{"formula": "GeSiO4", "sg": "Cmmm", "case": "(010) surface, 6.1 Å film", "xc": "GGA-PBE", "remark": "doubtful: it includes the strain energy of another functional's geometry", "surface energy σ [J/m^2]": 0.74}
{"formula": "TiNiGe", "sg": "Pnma", "case": "neutral H interstitial defect, simulation box of 24 atoms", "xc": "vdW-DF2", "remark": "doubtful", "total magnetization of the cell [μ_B]": 0.342, "max. atomic spin moment ms [μ_B]": 0.039}
{"formula": "H2P2ZrO6", "sg": "P-3m1", "case": "nanosheet, 1L nanosheet", "xc": "rVV10", "ionization energy [eV]": 6.64}
{"formula": "YN (001) surface", "sg": "Fm-3m", "case": "7.2 Å slab", "xc": "LDA", "ionization energy [eV]": 3.43}
{"formula": "La3Sn7", "sg": "Cmmm", "case": "(100) surface, 6.8 Å film", "xc": "PW91", "near-Fermi-level density of states (DOS, window half-width ≈ 0.2 eV) [states/eV per atom]": 0.596}
{"formula": "ZrSn2SSe5", "sg": "P3m1", "case": "Al on the Sn site (site 2 of 2), 1-in-8 replacement", "xc": "PBE+D3(BJ)", "ΔE_sub [eV]": -0.38}
{"formula": "CoAgCu3", "sg": "Imm2", "xc": "GGA-PBEsol", "atomic volume [Å³/atom]": 12.3}
{"formula": "GeSi5", "sg": "P3m1", "xc": "GGA-PBE", "formation enthalpy [eV atom⁻¹]": 0.01}
{"formula": "ordered Cs0.5K0.5F", "sg": "P4/mmm", "xc": "GGA-PBEsol", "lattice parameter a [Å]": 4.030, "c [Å]": 5.676}
{"formula": "TiGeSb", "sg": "P4/nmm", "xc": "GGA-PBEsol", "near-Fermi-level density of states (DOS, window half-width ≈ 0.2 eV) [states/eV per atom]": 0.438}
{"formula": "ScN", "case": "(110) thin film, thickness: approx. 10 Å", "xc": "LDA", "EA [eV]": 3.38}
{"formula": "BAl3P2As2", "sg": "P3m1", "case": "neutral vacant As site (next to 1 Al and 3 B), 32-atom host supercell, chemical potentials taken from the elemental phases", "xc": "AM05", "remark": "doubtful: it includes the strain energy of another functional's geometry", "formation energy [eV]": 2.18}
{"formula": "ordered RbH2Zn0.5Cd0.5OI3", "sg": "P1", "xc": "GGA-PBEsol", "average distance from Zn to its 4 nearest neighbors [Å]": 2.610}
{"formula": "Ge18Si23P", "sg": "Cm", "xc": "GGA-PBEsol", "calculated occupied-unoccupied gap [eV]": 0.000}
{"formula": "Ba2AgSb (110) surface", "sg": "Fm-3m", "case": "11.6 Å slab", "xc": "HSE06@PBE", "EA [eV]": 2.44}
{"formula": "Ga2O3", "case": "(0001) thin film, around 9 angstroms thick, outermost gallium swapped out for yttrium", "xc": "GGA-PBEsol", "calculated Eg (direct) [eV]": 1.665}